Computed values

At the DFT (r2SCAN) level, Mg2IrSi (space group P63/mmc) shows an unsigned quadrupole coupling constant (QCC) of Ir of 82.9 MHz and a position of the highest-frequency peak in the iridium NQR spectrum of 41.5 MHz. According to r²SCAN + spin-orbit coupling, La2AgCuO2S2 (space group P-4m2) has a 900 K intrinsic carrier concentration of 9.9e+14 cm^-3. At the HSE06 + spin-orbit coupling level, SnCdCu$_{2}$Te$_{2}$S$_{2}$ (space group Fmm2) shows a σ$_{cc}$/τ at zero doping and T = 300 K of 3.6e-05 ×10¹⁸ per Ω m s, a σ$_{cc}$/τ at zero doping and T = 600 K of 0.017 ×10¹⁸ per Ω m s and a σ$_{cc}$/τ at zero doping and T = 900 K of 0.18 ×10¹⁸ per Ω m s. At the DFT (r2SCAN) level, K2CN2 (space group C2/m) (at 300 K) shows a lattice thermal conductivity κ$_{L}$ of 3.4 W m⁻¹ K⁻¹, a κ$_{L}$ (isotopically pure) of 3.4 W m⁻¹ K⁻¹, a polycrystalline lattice thermal conductivity (100 nm grain size) of 2.9 W m⁻¹ K⁻¹, a lattice contribution to the thermal diffusivity of 1.9 mm²/s and an anharmonic phonon linewidth as a percentage of phonon frequency (weighted by heat capacity) of 3.1. According to HSE06 + spin-orbit coupling, HgCu$_{2}$SiSe$_{4}$ (space group I$\bar{4}$2m) has a Seebeck coefficient S of the undoped material at 600 K of -514 uV/K and a Seebeck coefficient S of the undoped material at 900 K of -343 uV/K. According to r²SCAN with HSE06 band edges, nitrogen at the oxygen position in WBa$_{2}$O$_{3}$F$_{4}$ (space group Cc) (site 4a at 0.37 0.06 0.79) has a (3+/+) defect level above the top of the valence band of 1.83 eV and a (3+/+) defect level below the bottom of the conduction band of 3.47 eV. At the HSE06 with a spin-orbit shift level, PbFI on WTe2 shows a computed band gap E$_{g}$ of WTe$_{2}$ of 1.139 eV and a computed band gap E$_{g}$ of PbFI of 2.692 eV. According to r²SCAN+rVV10 with HSE06 band edges, Mn on Li's site in KLi2AsSe4 (space group I-42m) (in the growth that favours it most) (remark: further charges may be stable) has an E$_{f}$(q = +2, E$_{F}$ = E$_{VBM}$) of -0.15 eV, an E$_{f}$(q = +1, E$_{F}$ = E$_{VBM}$) of -0.34 eV and an E$_{f}$(q = 0, E$_{F}$ = E$_{VBM}$) of 1.32 eV.